Simulation summary

DFT-HSE06 predicts that Sc_Hf-In_Hf in baddeleyite-type hafnia (charge -1, spin 1/2, about C1 symmetry, nucleus: Sc with 7 O at 2.09 to 2.26 Å, part of the defect, 2.1 Å from the atom with the most spin) (remark: not checked against measurements; a lower, rearranged state exists) has a nuclear quadrupole coupling constant of ⁴⁵Sc of -14.1 MHz and a quadrupole asymmetry parameter of 0.75.

r2SCAN on HSE06 geometries predicts that Sc_Si-Ga_Si in 4H-silicon carbide [P6_3mc] (4H polytype, charge -1, spin 1/2, on the hexagonal site of Si and the quasi-cubic site of Si, about Cs symmetry, nucleus: Sc with 4 C at 2.10 to 2.17 Å, part of the defect, 2.12 Å from the atom with the most spin) (remark: not checked against measurements) has a nuclear quadrupole coupling constant of ⁴⁵Sc of 10.4 MHz.

DD-PBE0 on HSE06 geometries gives the point defect Sc_Sn in rutile stannic oxide [P4_2/mnm] (charge +1, spin 1, about C2v symmetry, nucleus: Sc with 6 O at 2.01 to 2.27 Å, part of the defect, 2.27 Å from the atom with the most spin) (remark: not checked against measurements) a nuclear quadrupole coupling constant of ⁴⁵Sc of -29.2 MHz.

DD-PBE0 on HSE06 geometries gives the point defect Sc_La in hexagonal lanthana [P-3m1] (charge -1, spin 1/2, about Cs symmetry, nucleus: Sc with 4 O at 2.00 to 2.02 Å, part of the defect, 3.52 Å from the atom with the most spin) (remark: not checked against measurements; the cell is far too small for this state) a nuclear quadrupole coupling constant of ⁴⁵Sc of -32.7 MHz.

DFT-HSE06 predicts that Sc_Zr-C_O in monoclinic zirconium dioxide [P2_1/c] (charge +1, spin 1, on the O site with 3 Zr at a mean 2.09 Å, about C1 symmetry, nucleus: Sc with 6 O at 2.03 to 2.22 Å and 1 C at 2.37 Å, part of the defect, 2.37 Å from the atom with the most spin) (remark: not checked against measurements; the sign means little, as η is near 1) has a nuclear quadrupole coupling constant of ⁴⁵Sc of 15.2 MHz and a quadrupole asymmetry parameter of 0.97.